Calculated properties

formula  symmetry  system  method  electronic DOS in a window of about ±0.2 eV centered on the Fermi energy [states/eV per atom]  strain energy [meV per atom]  mean in-plane stress (negative in compression) [GPa]
PtRhW$_6$  P4/mmm  under biaxial strain of -1% in the (001) plane  DFT-PBEsol  0.855  2.921  -3.249